DFT results

compound	system	method	remark	result
reaction RhCp(CO)2* → Rh(CO)2* + (Cp)* on Rh(211) precovered with 11.2 H per nm²	simulation cell of 1.78 nm² in the surface plane	harmonic transition-state theory on rev-vdW-DF2	this method missed its lab check on clean surfaces' barriers; an adsorbate's ring lies on the surface, and has nearly left its metal; only an estimate, as no saddle converged; may be too fast, as any rise to the separated fragments isn't counted	log10 of the rate constant of the forward reaction in s⁻¹ at 200 °C 5.8; log10 of the rate constant of the forward reaction in s⁻¹ at 300 °C 7.1; log10 of the rate constant of the forward reaction in s⁻¹ at 400 °C 8.0
Ir–ring bond cleavage in adsorbed Ir(cyclo[CH$_{2}$CH$_{2}$CHCHCH$_{2}$CHCHCH]) on Ir(100), giving Ir* and cyclo[CH$_{2}$CH$_{2}$CHCHCH$_{2}$CHCHCH]*	-	harmonic transition-state theory on optB88-vdW//rev-vdW-DF2	the same calculation in rev-vdW-DF2 missed its lab check on barriers; DFT didn't follow the whole path	log10 of the rate constant of the forward reaction in s⁻¹ at 200 °C 1.9; log10 of the rate constant of the forward reaction in s⁻¹ at 300 °C 3.7; log10 of the rate constant of the forward reaction in s⁻¹ at 400 °C 5.0; log10 of the reverse rate coefficient in s⁻¹ per surface site at 300 °C, for unit coverages of the reacting species 3.1